Computed values

According to PBEsol, Co6Si4Ti in P-6m2 (at 8 GPa) has a N(E) within ~0.4 eV of E_F of 0.719 states/eV per atom.
At the r²SCAN-L level, Sn3S2Se2Te2 in P3m1 (P3m1 order with 33% unlike pairs) shows a N(E) within ~0.4 eV of E_F of 0.248 states/eV per atom.
At the r2SCAN level, CaCo3O12V4 in Im-3 (remark: doubtful: the cells may be in different spin or electronic states, so their differences needn't come from the stated change) shows a N(E) within ~0.4 eV of E_F of 0.492 states/eV per atom and a spin polarisation in the vicinity of the Fermi level of 75.56 %.
According to r2SCAN, Bi4Ga7P2Sb in R3m has a N(E) within ~0.4 eV of E_F of 0.083 states/eV per atom.
According to HSE06, C8CrTa4WZr2 in P-1 (+1.5% biaxial strain in the (001) plane) has a N(E) within ~0.4 eV of E_F of 0.245 states/eV per atom, a spin polarisation in the vicinity of the Fermi level of -5.55 %, a maximum local spin moment of 2.618 Bohr magnetons, a ΔE vs. the undeformed cell of 10.10 meV per atom and a mean in-plane stress σ_∥ (positive = tensile) of 9.453 GPa.
At the HSE06 level, Cu4NbTi4W3 in Fmm2 shows a N(E) within ~0.4 eV of E_F of 0.513 states/eV per atom.
At the MS1 level, Gd4Fe3ReSi4 in I-42m (remark: doubtful) shows a N(E) within ~0.4 eV of E_F of 0.722 states/eV per atom, a spin polarisation in the vicinity of the Fermi level of 1.05 % and a maximum local spin moment of 7.015 Bohr magnetons.
At the r2SCAN level, InSb3Sn2 in Cm shows a N(E) within ~0.4 eV of E_F of 0.298 states/eV per atom.